compound  system  functional  remark  quadrupole coupling C_Q of ⁶⁷Zn [MHz]  field-gradient asymmetry η
amorphous oxide with a metal composition of In:Ga:Zn = 1:3:6  Zn atom (bonded to 4 O; to 5 O without the defect; 2.47 Å from the defect) at an O vacancy holding one H (charge +1; as H on metal; the missing O was bonded to 3 In and 1 Zn; nearest metals In at 2.2 Å, In at 2.5 Å, Zn at 2.5 Å, In at 2.5 Å and In at 3.0 Å)  r2SCAN meta-GGA  such values missed their lab check; a learned potential made the glass  21.1  0.69